{"compound": "(101)-oriented α-cristobalite SiO₂ with a single-silanol surface concentration of 4.9 × 10¹⁴ cm⁻²", "system": "C atom (in a molecule with no bond to the surface; bonded to 3 H and Hf; one of 2 alike) of intact adsorbed HfCp2Me2, adsorbate coverage of 0.61 per nm²", "method": "PBEsol ΔSCF on r²SCAN+rVV10 geometries", "remark": "its lab check passed, but had no case like this", "C 1s core ionization energy (relative to the vacuum level of the surface with no adsorbate, calibrated using one experimental peak) [eV]": 288.28}